First-principles data

Al2O3/Si(001), O atom (bonded to 3 Al at 1.82 to 2.15 Å; 4.8 Å from the defect's centre; 6.5 Å into the amorphous Al2O3 from the interface) at an O vacancy (charge 0; 3.8 Å into the amorphous Al2O3 from the interface) in a stack; PBEsol ΔSCF on HSE06 geometries (remark: atoms' shifts narrowly missed their lab check; one small model of the interface; includes a wider rearrangement of the stack); screening part of the defect-induced O 1s core-level shift (same atom, with vs. without the defect): -0.21 eV